amorphous Si3N4 with 4.3 NH2 and 4.3 NH per nm², C atom (in C5HF6O2, which has no bond to the surface; bonded to O and 2 C; one of 2 alike) of reacted hexafluoroacetylacetone (enol) (split into C5HF6O2 (with no bond to the surface) and H (on N)), coverage 0.86 per nm² by r²SCAN ΔSCF on r²SCAN+rVV10 geometries (remark: not checked against measurements; one small patch, and a learned potential made the glass; the surface is metastable, as it has a lower form; other products may be lower; less sure, as electrons probably drifted into a level that the hole pulls down) => core-level C 1s binding-energy shift (relative to C bonded to O and 2 C in gaseous Hhfac, a mean over 2 such atoms) -3.21 eV, final-state (screening) part of the C 1s shift (relative to C bonded to O and 2 C in gaseous Hhfac, a mean over 2 such atoms) -1.07 eV
hydroxylated monoclinic HfO2(001), with 7.6 bridging OH per nm², C atom (in C5H5Mg; bonded to H, 2 C and Mg; one of 5 alike) of the adsorbed product of the step O-H* + MgCp2 → O-Mg(C5H5)* + CpH, coverage 0.95 per nm² by r²SCAN ΔSCF on r²SCAN+rVV10 geometries (remark: not checked against measurements; the product may have lower forms) => core-level C 1s binding-energy shift (relative to C bonded to H, 2 C and Mg in gaseous MgCp2) -1.14 eV, initial-state part of the C 1s shift (relative to C bonded to H, 2 C and Mg in gaseous MgCp2) -0.19 eV, final-state (screening) part of the C 1s shift (relative to C bonded to H, 2 C and Mg in gaseous MgCp2) -0.95 eV
dimerized Si(100) (2×1) with a monolayer of H, one on each dimer atom, C atom (in C5H12CuNO; bonded to H, O and 2 C) of the adsorbed product of the step Si-H* + Cu(dmap)2 → Si-Cu(dmap)* + Hdmap (dmap = 1-dimethylamino-2-propoxo), adsorbate coverage of 0.85 per nm² by PBEsol ΔSCF on r²SCAN+rVV10 geometries (remark: not checked against measurements; the product may have lower forms) => core-level C 1s binding-energy shift (relative to C bonded to 4 H in gaseous CH4) -0.38 eV
Ru(0001)-p(2×2)-O (θ = 1/4, hcp sites), C atom (bonded to 3 H and C; 2.8 Å above the adsorbate-free surface's top heavy atom; one of 2 alike) of intact adsorbed Mo(NtBu)2(NMe2)2, adsorbate coverage of 0.57 per nm² by RPBE ΔSCF on r²SCAN+rVV10 geometries (remark: not checked against measurements) => core-level C 1s binding-energy shift (relative to C bonded to 3 H and C in gaseous Mo(NtBu)2(NMe2)2, after adding the adsorbate-free surface's work function) -0.29 eV
SiO2-covered 4H-SiC(11-20), C atom (bonded to 1 H at 1.10 Å and 3 Si at 1.85 to 1.88 Å; bonded to the added H; 2.2 Å into the 4H-SiC from the interface) at a Si vacancy with added 2 H (charge -2; 2.2 Å into the 4H-SiC from the interface) in a stack by r²SCAN ΔSCF on HSE06 geometries (remark: atoms' shifts narrowly missed their lab check; one small model of the interface) => core-level C 1s binding-energy shift (relative to the same atom without the defect) -1.17 eV
surface-hydroxylated bixbyite-structured In2O3(111) bearing 3.4 bridge-bonded OH per nm², C atom (in C4H13N2Si; bonded to 3 H and N; one of 4 alike) of the adsorbed product of the step O-H* + SiH(NMe2)3 → O-SiH(NMe2)2* + HNMe2, adsorbate coverage of 0.56 per nm² by PBEsol ΔSCF on r²SCAN+rVV10 geometries (remark: not checked against measurements; the product may have lower forms) => core-level C 1s binding-energy shift (relative to C bonded to 3 H and N in gaseous SiH(NMe2)3) -1.04 eV
clean p(2×2)-reconstructed Si0.5Ge0.5(100) surface with asymmetric dimers, C atom (in C4H12NSi; bonded to 3 H and N; one of 2 alike) of reacted SiMe2(NMe2)2 (split into C4H12NSi (on Ge and Si) and C2H6N (on Si)), adsorbate coverage of 0.82 per nm² by PBEsol ΔSCF on r²SCAN+rVV10 geometries (remark: not checked against measurements; one random arrangement of the alloy; other products may be lower) => core-level C 1s binding-energy shift (relative to C bonded to 3 H and N in gaseous SiMe2(NMe2)2) -0.22 eV
bare 4H-SiC(11-20), C atom (in C4H12NSi; bonded to 3 H and N; one of 2 alike) of reacted SiMe3(NMe2) (split into C4H12NSi (on C and Si) and CH3 (on Si)), coverage 0.93 per nm² by HSE06 ΔSCF on r²SCAN+rVV10 geometries (remark: not checked against measurements; other products may be lower) => core-level C 1s binding-energy shift (relative to C bonded to 3 H and N in gaseous SiMe3(NMe2)) 0.02 eV
bare (010) β-Ga2O3, C atom (bonded to H, N and C; one of 2 alike) of intact adsorbed pyridine, adsorbate coverage of 0.73 per nm² by r²SCAN ΔSCF on r²SCAN+rVV10 geometries (remark: not checked against measurements; the surface is metastable, as it has a lower form) => core-level C 1s binding-energy shift (relative to C bonded to H, N and C in gaseous pyridine) 0.82 eV, initial-state part of the C 1s shift (relative to C bonded to H, N and C in gaseous pyridine) 2.14 eV, final-state (screening) part of the C 1s shift (relative to C bonded to H, N and C in gaseous pyridine) -1.32 eV
clean α-Al2O3(1-102), C atom (in C3H9Si; bonded to 3 H and Si; one of 3 alike) of reacted SiMe3Cl (split into C3H9Si (on O) and Cl (on Al)), adsorbate coverage of 0.82 per nm² by HSE06 ΔSCF on r²SCAN+rVV10 geometries (remark: not checked against measurements; other products may be lower) => core-level C 1s binding-energy shift (relative to C bonded to 3 H and Si in gaseous SiMe3Cl) -0.61 eV
bare W(110), C atom (bonded to 2 H, O and C; one of 4 alike) of intact adsorbed Si(OEt)4, coverage 0.88 per nm² by r²SCAN ΔSCF on r²SCAN+rVV10 geometries (remark: not checked against measurements; partly dissociated, with a bond stretched by over 18%; at best metastable, as a reacted form is lower) => core-level C 1s binding-energy shift (relative to C bonded to 2 H, O and C in gaseous Si(OEt)4, after adding the adsorbate-free surface's work function) -0.53 eV, initial-state part of the C 1s shift (relative to C bonded to 2 H, O and C in gaseous Si(OEt)4, after adding the adsorbate-free surface's work function) 1.68 eV, final-state (screening) part of the C 1s shift (relative to C bonded to 2 H, O and C in gaseous Si(OEt)4, after adding the adsorbate-free surface's work function) -2.21 eV
bare Ge(100) slab with p(2×2) dimer buckling, C atom (in C3H8N; bonded to 3 H and N) of the adsorbed product of the step Hf(NEtMe)4 → Hf(NEtMe)3* + NEtMe*, adsorbate coverage of 0.78 per nm² by r²SCAN ΔSCF on r²SCAN+rVV10 geometries (remark: not checked against measurements; the product may have lower forms) => core-level C 1s binding-energy shift (relative to C bonded to 3 H and N in gaseous Hf(NEtMe)4, a mean over 4 such atoms) -0.62 eV, initial-state part of the C 1s shift (relative to C bonded to 3 H and N in gaseous Hf(NEtMe)4, a mean over 4 such atoms) 0.89 eV, final-state (screening) part of the C 1s shift (relative to C bonded to 3 H and N in gaseous Hf(NEtMe)4, a mean over 4 such atoms) -1.51 eV
bare cubic TaN(100), distorted, C atom (bonded to 3 H and C) of intact adsorbed BuSH, coverage 0.65 per nm² by PBEsol ΔSCF on r²SCAN+rVV10 geometries (remark: not checked against measurements; the thin slab distorts; the surface is metastable, as it has a lower form; the slab is probably too thin, so it may be 0.4 eV off; the hole is probably overscreened in this small cell) => core-level C 1s binding-energy shift (relative to C bonded to 3 H and C in gaseous BuSH, after adding the adsorbate-free surface's work function) -1.46 eV
hexagonal La2O3(0001) hydroxylated to 10.0 OH groups/nm², C atom (in C6H18N3Ta; bonded to 3 H and N; one of 6 alike) of the adsorbed product of the step O-H* + O-Ta(NMe2)4* → (O)2Ta(NMe2)3* + HNMe2 (earlier: Ta(NMe2)5 binds at O-H and loses NMe2 as HNMe2), adsorbate coverage of 0.83 per nm² by PBEsol ΔSCF on r²SCAN+rVV10 geometries (remark: not checked against measurements; one of several forms of this termination; the surface is metastable, as it has a lower form; the product may have lower forms; a little less sure, as it converged slowly) => core-level C 1s binding-energy shift (relative to C bonded to 3 H and N in gaseous Ta(NMe2)5) -1.61 eV
hydroxylated anatase TiO2(001) slab with 4.7 terminally bound OH per nm² of surface, C atom (bonded to H, O and C, and to O of the surface) of intact adsorbed butanal, adsorbate coverage of 0.78 per nm² by HSE06 ΔSCF on r²SCAN+rVV10 geometries (remark: not checked against measurements; the real surface's full reconstruction is left out; at best metastable, as a reacted form is lower; a bond of the surface opens) => core-level C 1s binding-energy shift (relative to C bonded to H, O and C in gaseous butanal) 0.09 eV
amorphous SiO2 with 4.1 OH groups/nm², C atom (in C2H5OSi; bonded to 2 H, O and C) of the adsorbed product of the step O-H* + (O)2Si(OEt)2* → (O)3Si(OEt)* + EtOH (earlier: Si(OEt)4 binds at O-H and loses OEt as EtOH, then the grafted group loses OEt as EtOH to another O-H), adsorbate coverage of 0.69 per nm² by PBEsol ΔSCF on r²SCAN+rVV10 geometries (remark: not checked against measurements; one small patch, and a learned potential made the glass; the surface is metastable, as it has a lower form; the product may have lower forms) => core-level C 1s binding-energy shift (relative to C bonded to 2 H, O and C in gaseous Si(OEt)4) -0.04 eV
bare (110) face of InP, C atom (in C2H6In; bonded to 3 H and In; C-In 2.17 Å) of reacted InMe3 (split into C2H6In (on In and P) and CH3 (on P)), adsorbate coverage of 0.68 per nm² by r²SCAN ΔSCF on r²SCAN+rVV10 geometries (remark: not checked against measurements; other products may be lower) => core-level C 1s binding-energy shift (relative to C bonded to 3 H and In in gaseous InMe3) -1.37 eV, initial-state part of the C 1s shift (relative to C bonded to 3 H and In in gaseous InMe3) 0.25 eV, final-state (screening) part of the C 1s shift (relative to C bonded to 3 H and In in gaseous InMe3) -1.62 eV
hydroxyl-covered monoclinic ZrO2(-111) with a bridging OH density of 4.5 × 10¹⁴ cm⁻², C atom (bonded to 2 O and C) of intact adsorbed EtCOOH, adsorbate coverage of 0.75 per nm² by HSE06 ΔSCF on r²SCAN+rVV10 geometries (remark: not checked against measurements; at best metastable, as a reacted form is lower; a bond of the surface opens; less sure, as electrons probably drifted into a level that the hole pulls down) => core-level C 1s binding-energy shift (relative to C bonded to 2 O and C in gaseous EtCOOH) -1.29 eV
clean Ir(111), C atom (bonded to O and 2 C, and to Ir of the surface; C-O 1.40 Å, C-C 1.44 to 1.50 Å, C-surface Ir 2.19 Å) of intact adsorbed Ir(acac)3, adsorbate coverage of 0.63 per nm² by r²SCAN ΔSCF on r²SCAN+rVV10 geometries (remark: not checked against measurements) => core-level C 1s binding-energy shift (relative to C bonded to O and 2 C in gaseous Ir(acac)3, after adding the adsorbate-free surface's work function) -0.23 eV, initial-state part of the C 1s shift (relative to C bonded to O and 2 C in gaseous Ir(acac)3, after adding the adsorbate-free surface's work function) 2.03 eV, final-state (screening) part of the C 1s shift (relative to C bonded to O and 2 C in gaseous Ir(acac)3, after adding the adsorbate-free surface's work function) -2.26 eV